{"formula": "rhombohedral nickel monotelluride (NiTe)", "sg": "R3̄m", "experiment": "NiTe (NiAs type, P63/mmc): density = 8.08 g/cm³ (powder, pycnometry); NiTe (P63/mmc): cohesive energy = 660 kJ/mol (heats of formation)", "xc": "r2SCAN+rVV10", "density [g/cm3]": 7.84, "energy relative to the most stable decomposition products [meV per atom]": 63, "cohesive energy (E_coh) [eV atom⁻¹]": 3.85, "D(E_F) [per eV per atom]": 0.51}
{"formula": "cubic Al₄Sb₃N", "sg": "P4̄3m", "xc": "DFT (r2SCAN)", "density [g/cm3]": 4.39, "energy relative to the most stable decomposition products [meV per atom]": 380, "cohesive energy (E_coh) [eV atom⁻¹]": 3.58, "D(E_F) [per eV per atom]": 0.22}
{"formula": "LuThIr4", "sg": "F-43m", "xc": "DFT (r2SCAN)", "density [g/cm3]": 17.90, "energy relative to the most stable decomposition products [meV per atom]": 20, "cohesive energy (E_coh) [eV atom⁻¹]": 7.32, "D(E_F) [per eV per atom]": 0.67}
{"formula": "Pt2B", "sg": "P63/mmc", "xc": "DFT (r2SCAN)", "density [g/cm3]": 17.36, "energy relative to the most stable decomposition products [meV per atom]": 91, "cohesive energy (E_coh) [eV atom⁻¹]": 6.04, "D(E_F) [per eV per atom]": 0.60}